Calculated properties

1. geikielite (magnesium titanium trioxide): Boltzmann equation in r2SCAN relative coherence contribution to the lattice thermal conductivity at 300 K (BTE, r2SCAN) 4.69 %, highest-to-lowest directional ratio of lattice thermal conductivity κ$_l$ at 300 K obtained by solving the BTE with r2SCAN force constants 1.08, κ$_{lat}$ along the lowest-conductivity axis (T = 300 K, BTE, r²SCAN) 11.35 W/m-K, mean fractional phonon linewidth at T = 300 K from r²SCAN Boltzmann transport calculations 1.77 %, r2SCAN direction-averaged lattice thermal conductivity κ$_L$ at 300 K 11.98 W/m-K; vs lab value: thermal conductivity 6.7 W/(m K) (ceramic, 298 K, 1.7% porosity)
2. AlAs$_2$Na$_3$ (Ibam, #72): Boltzmann equation in r2SCAN relative coherence contribution to the lattice thermal conductivity at 300 K (BTE, r2SCAN) 16.00 %, highest-to-lowest directional ratio of lattice thermal conductivity κ$_l$ at 300 K obtained by solving the BTE with r2SCAN force constants 1.42, κ$_{lat}$ along the lowest-conductivity axis (T = 300 K, BTE, r²SCAN) 1.16 W/m-K, mean fractional phonon linewidth at T = 300 K from r²SCAN Boltzmann transport calculations 4.80 %, r2SCAN direction-averaged lattice thermal conductivity κ$_L$ at 300 K 1.34 W/m-K